Within r²SCAN+rVV10, I4/m Nb5Se4(110) on Fm-3m Cu(100), fit 2 is found to have a work of separation per unit area of 1.59 J m-2, a shortest nearest-neighbor distance across the interface of 2.42 Å and a contact potential difference Φ(Nb₅Se₄) − Φ(Cu) of -0.857 eV.
Within r²SCAN+rVV10 with HSE06 band edges, the cubic GaSb (100)/tetragonal MgSiAs₂ (101) heterojunction is found to have a valence band offset of GaSb with respect to MgSiAs₂ of 1.04 eV and a conduction band offset of GaSb with respect to MgSiAs₂ of -0.101 eV.
Within r²SCAN+rVV10 with HSE06 band edges, a film of tetragonal FeNi (100) on monoclinic Zn₃Mo₂O₉ (001) (remark: this method failed a lab check: a barrier's change between two metals on one substrate) is found to have an Ec − EF at the interface of 1.44 eV and an EF − Ev at the interface of 2.96 eV.
Within HSE06 with spin–orbit coupling, In0.4375Ga0.5625As/InAs0.5P0.5 on InP(001) is found to have a conduction band offset of InAs₀.₅P₀.₅ with respect to In₀.₄₃₇₅Ga₀.₅₆₂₅As of 0.0654 eV, a valence band offset of In₀.₄₃₇₅Ga₀.₅₆₂₅As with respect to InAs₀.₅P₀.₅ of 0.142 eV, a calculated energy gap of In₀.₄₃₇₅Ga₀.₅₆₂₅As of 0.627 eV and a calculated energy gap of InAs₀.₅P₀.₅ of 0.834 eV.
Within r²SCAN+rVV10, a SnSe₂/WSeS van der Waals heterostructure is found to have an interfacial binding energy (Eb) of 15.1 meV/Å^2, a van der Waals gap of 3.42 Å and a potential step due to the interface dipole of -0.0150 eV.
Within r²SCAN+rVV10 with HSE06 band edges, I4/mcm Ba3TiS5(001) on Fd-3m Si(100) is found to have a valence band offset of Ba₃TiS₅ with respect to Si of -0.379 eV and a conduction band offset of Ba₃TiS₅ with respect to Si of 0.709 eV.
Within r²SCAN+rVV10 with HSE06 band edges, Fm-3m Ag(111) on P63/mmc Li3P(10-10) (remark: this method failed a lab check: a barrier's change between two metals on one substrate) is found to have an Ec − EF at the interface of 0.131 eV and an EF − Ev at the interface of 1.15 eV.
the orthorhombic BeSiN₂ (010)/rhombohedral Al₂O₃ (011̄2) heterojunction was studied in r²SCAN+rVV10 with HSE06 band edges, where its valence band offset of BeSiN₂ with respect to Al₂O₃ equals 1.63 eV and its conduction band offset of BeSiN₂ with respect to Al₂O₃ equals -0.0610 eV.
Within r²SCAN with hybrid band edges, 4H-SiC covered by a-La₀.₉Al₀.₁O₁.₅ (remark: a learned potential made the glass) is found to have a valence band offset of 4H-SiC with respect to La₀.₉Al₀.₁O₁.₅ of 1.78 eV.
the trigonal La₂O₃ (0001)/tetragonal MnF₂ (100) heterojunction was studied in r²SCAN+rVV10 with HSE06 band edges, where its valence band offset of La₂O₃ with respect to MnF₂ equals -0.600 eV and its conduction band offset of La₂O₃ with respect to MnF₂ equals -0.143 eV.
the orthorhombic Ag₂BaSnS₄ (010)/monoclinic Ba₃P₁₄ (011) heterojunction was studied in r²SCAN+rVV10 with HSE06 band edges, where its valence band offset of Ag₂BaSnS₄ with respect to Ba₃P₁₄ equals 0.138 eV and its conduction band offset of Ag₂BaSnS₄ with respect to Ba₃P₁₄ equals -0.976 eV.
orthorhombic PtO₂ (010) with a tetragonal ZrO₂ (100) overlayer was studied in r²SCAN+rVV10, where its work of separation per unit area equals 1.12 J m-2, its shortest nearest-neighbor distance across the interface equals 1.45 Å and its interface dipole potential step ΔV equals -3.06 eV.
Cr(110) on Mo2C(101) (ζ-Fe2N structure) was studied in r²SCAN+rVV10, where its interface separation energy equals 4.18 J m-2, its W_adh (upper limit 2 × metal surface energy) equals 4.18 J m-2, its contact angle equals 70.5 deg and its interlayer distance at the interface equals 1.51 Å.
Fm-3m MgO(100) on I-42d CdSnP2(100) was studied in r²SCAN+rVV10 with HSE06 band edges, where its valence band offset of MgO with respect to CdSnP₂ equals -1.01 eV and its conduction band offset of MgO with respect to CdSnP₂ equals 4.49 eV.
Within r²SCAN+rVV10, cubic MgTe₂ (100) with a fcc Pt (100) overlayer (remark: this method failed a lab check: work of separation) is found to have a work of separation per unit area of 2.22 J m-2.
Hg0.1875Zn0.75Cd0.0625Te/In0.3125Ga0.6875Sb on GaSb(110) was studied in HSE06 with spin–orbit coupling, where its valence band offset of Hg₀.₁₈₇₅Zn₀.₇₅Cd₀.₀₆₂₅Te with respect to In₀.₃₁₂₅Ga₀.₆₈₇₅Sb equals -0.625 eV, its calculated energy gap of Hg₀.₁₈₇₅Zn₀.₇₅Cd₀.₀₆₂₅Te equals 1.38 eV and its calculated energy gap of In₀.₃₁₂₅Ga₀.₆₈₇₅Sb equals 0.406 eV.
Within r²SCAN+rVV10 with HSE06 band edges, C2/c SrGeO3(10-1) on P63mc CdSe(10-10) is found to have a valence band offset of SrGeO₃ with respect to CdSe of -2.11 eV and a conduction band offset of SrGeO₃ with respect to CdSe of 1.70 eV.
R3m InSe(0001) on F-43m BeS(110), fit 2 was studied in r²SCAN+rVV10, where its work of separation per unit area equals 0.230 J m-2, its shortest nearest-neighbor distance across the interface equals 3.58 Å and its interface dipole potential step ΔV equals -0.0603 eV.
the cubic K₂PtCl₆ (111)/tetragonal BaCu₂O₂ (100) heterojunction was studied in r²SCAN+rVV10 with HSE06 band edges, where its valence band offset of K₂PtCl₆ with respect to BaCu₂O₂ equals -1.62 eV and its conduction band offset of K₂PtCl₆ with respect to BaCu₂O₂ equals -1.28 eV.
Pmn21 Te2SO7(010) on P-3m1 CaMg2Sb2(10-11) was studied in r²SCAN+rVV10, where its work of separation per unit area equals 0.295 J m-2, its shortest nearest-neighbor distance across the interface equals 2.05 Å and its interface dipole potential step ΔV equals 0.660 eV.
Fm-3m Cu(100) on P4/nmm BiOF(001) was studied in r²SCAN+rVV10 (remark: this method failed a lab check: work of separation), where its work of separation per unit area equals 0.716 J m-2.
Within r²SCAN+rVV10, Fm-3m YSb(100) on R-3m CaCN2(01-12) is found to have a shortest nearest-neighbor distance across the interface of 2.30 Å and an interface dipole potential step ΔV of 1.22 eV.
bcc Ta (110) with a TiSi₂ (021) (Cmcm) overlayer was studied in r²SCAN+rVV10, where its work of separation per unit area equals 4.09 J m-2, its shortest nearest-neighbor distance across the interface equals 2.45 Å and its contact potential difference Φ(TiSi₂) − Φ(Ta) equals 0.0146 eV.
Within DFT-r2SCAN, CuGa₃P₂Te₂ [No. 115] is found to have a theoretical density of 5.20 g/cm³, a decomposition energy (negative if stable) of 43 meV per atom and a cohesive energy (E_coh) of 3.36 eV/atom.
Within r²SCAN+rVV10, tetragonal LaCuOSe (101) with a fcc Al (111) overlayer, lattice match 2 is found to have a shortest nearest-neighbor distance across the interface of 1.81 Å and an interface dipole potential step ΔV of 0.191 eV.
Within r²SCAN+rVV10 with HSE06 band edges, a Mo₀.₂₅W₀.₇₅S₂/PtTeS van der Waals heterostructure is found to have a conduction band offset of Mo₀.₂₅W₀.₇₅S₂ with respect to PtTeS of 1.28 eV.
P63/mmc Zr3Al3C5(0001) on C2/m Al2O3(100) was studied in r²SCAN+rVV10 with HSE06 band edges (remark: this method failed a lab check: a barrier's change between two metals on one substrate), where its Ec − EF at the interface equals 0.753 eV and its EF − Ev at the interface equals 5.89 eV.
Within DFT-r2SCAN, Tm6Fe2Al [Immm] (remark: 4f moments left out) is found to have a magnetovolume expansion of 2.98 % and a ΣM of 0.90 %.
Pnma Fe3C(110) on P-3m1 CaMg2As2(10-11) was studied in r²SCAN+rVV10 (remark: this method failed a lab check: work of separation), where its work of separation per unit area equals 1.50 J m-2.
Within r²SCAN+rVV10 with HSE06 band edges, Pm-3m CsBr(110) on Ia-3 Dy2O3(110) (remark: 4f levels left out) is found to have a valence band offset of CsBr with respect to Dy₂O₃ of -0.313 eV and a conduction band offset of CsBr with respect to Dy₂O₃ of -0.238 eV.
Within r²SCAN+rVV10, Ir (111) on a CdF₂ (111) (fluorite type) substrate is found to have an interlayer distance at the interface of 2.13 Å.
Te dissolved in Ni at 600 K was studied in DFT-r2SCAN, where its free energy of grain boundary segregation equals -0.867 eV, its solute segregation energy at the strongest trapping site equals -1.07 eV and its volume change per solute atom equals 9.11 Å^3.